Calculated properties

Formula & System & Theory & Remark & Energy relative to the mean of the two neighbouring charge states (positive if this form is never stable) [eV] \\
\hline
amorphous InGaZnO4 of low density (5.24 g/cm³) & O vacancy holding one H (charge 0; as H on metal; the missing O was bonded to 1 In, 1 Ga and 1 Zn; nearest metals Zn at 1.9 Å, In at 2.3 Å, Ga at 3.2 Å, In at 3.7 Å and In at 3.8 Å) & hybrid DFT (HSE06) & not checked against measurements; a learned potential made the glass; it may ionize in a larger cell & 0.28 \\